Computed values

1. CaGeO3 [C2/c], holes: HSE06 with spin–orbit coupling Seebeck coefficient at 900 K and a carrier concentration of 1e+18 cm⁻³ 788 uV/K, Seebeck coefficient at 900 K and a carrier concentration of 1e+19 cm⁻³ 589 uV/K, Seebeck coefficient at 900 K and a carrier concentration of 1e+20 cm⁻³ 391 uV/K, Seebeck coefficient at 900 K and a carrier concentration of 1e+21 cm⁻³ 194 uV/K
2. Ca2Fe2O5 [Pnma], at 300 K: r²SCAN+U intragrain lattice thermal conductivity along a for a grain size of 100 nm 2.6 W/(m K), κL ∥ b (within one 100 nm grain) 2.8 W/(m K), lattice contribution to the thermal conductivity along c within one grain of size 100 nm 2.9 W/(m K)